First-principles data

formula  symmetry  case  theory  residual (zero-temperature) resistivity [μΩ·cm]  residual resistivity per unit defect concentration [μΩ cm per % of sites]
NiAl  Pm-3m, no. 221  random substitution of aluminum by zinc, mean over directions with stationary atoms, defect-to-lattice-site ratio 25.0:100, or 50% of the aluminum positions  PBEsol + Kubo-Greenwood  5.4  0.22